r2SCAN shifted to the HSE06 gap run on hexagonal La3WO6(BO3) (P6_3, hexagonal) finished: direct absorption onset at α = 1 μm⁻¹ = 5.00 eV, calculated offset of the absorption onset above the band gap = 0.15 eV, direct absorption onset at α = 10 μm⁻¹ = 5.18 eV, direct optical absorption coefficient α at λ = 589 nm = 0.00 per μm, ideal solar cell efficiency for a 0.5 μm thick absorber with direct absorption only = 0.0 %
r2SCAN+U shifted to the HSE06 gap run on orthorhombic Y2MnGe4O12 (Cmme, orthorhombic) finished: real part of the refractive index for E ∥ a at 589 nm = 1.82, refractive index for 589 nm light polarised parallel to the b-axis = 1.84, refractive index along the c axis at 589 nm = 1.84